DFT results

cubic FLi in Fm-3m, No. 225, cleavage fracture on (211) planes, cleaved between atomic layers 0.81 Å apart, each surface terminated by both Li and F by r²SCAN (remark: not checked against measurements) => rigid decohesion energy (sum over both surfaces, no relaxation) 4.14 J/m², maximum traction under rigid separation 21.6 GPa, opening displacement at peak traction 0.6 Å, rigid separation energy per cut bond 0.63 eV